r2SCAN+rVV10 run on a free-standing (101) film of 5 cation layers cut from tetragonal (P42/nmc) ZrO2, indexed on a 3.6 × 3.6 × 5.2 Å cell, with 6 H2O taken up on each face per 45 Å² cell (remark: not checked against measurements; some molecules are loosely bound and turn easily; sensitive to the arrangement of H; the k-mesh can miss a band edge) finished: IP (average of both sides) = 5.84 eV, electron affinity E_vac − E_C (avg. of both sides) = 1.08 eV, theoretical E_g (counting any surface states) = 4.77 eV
HSE06 on r2SCAN+rVV10 geometries run on freestanding (010)-oriented monoclinic HfO2 (P21/c) thin film with a thickness of 7 cation layers, clean slab (remark: not checked against measurements; the k-mesh can miss a band edge) finished: IP (average of both sides) = 9.10 eV, electron affinity E_vac − E_C (avg. of both sides) = 3.61 eV, theoretical E_g (counting any surface states) = 5.49 eV
one-shot HSE06 on r2SCAN+rVV10 orbitals and geometries run on substrate-free Hf0.5Zr0.5O2 film with a thickness of 12 cation layers, cut parallel to the (001) plane of the polar Pca21 crystal, polar c axis, alternating Hf/Zr planes, 1 × (F⁻ added to the positive face, O → F on the negative face) per 26 Å² surface cell (remark: not checked against measurements; the k-mesh can miss a band edge) finished: ionization potential E_vac − E_VBM at the positively polarized surface = 7.61 eV, ionization energy of the negative polar surface = 8.07 eV, electron affinity (EA) on the face with positive polarisation charge = 2.26 eV, electron affinity χ of the negatively poled surface = 2.72 eV, theoretical E_g (counting any surface states) = 5.34 eV